Simulation summary

Formula  Space group  Functional  E_form [eV atom⁻¹]
WCoB  P21/m  DFT (r2SCAN)  -0.3
C14H11N3O2  P-1  r2SCAN+rVV10  0.0
La3Pd3Sb4  I-43d  r2SCAN+rVV10  -1.1
Y2Rh5B4  Fmmm  DFT (r2SCAN)  -0.8
Hf3ZrCo8  R3m  DFT (r2SCAN)  -0.3
PbMn(SeO4)2  R32  r2SCAN+U  -1.2
Bi3AmRu4O14  R-3m  DFT (r2SCAN)  -1.5
CaBiFe2O6  I4mm  r2SCAN+U  -1.8
HfTi3  P63/mmc  DFT (r2SCAN)  0.0
Rb2BeAsH  P21/m  r2SCAN+rVV10  -0.4
Cs4UCl7  C2/m  r2SCAN+U  -2.3
Ca3Ag4  R-3  DFT (r2SCAN)  -0.3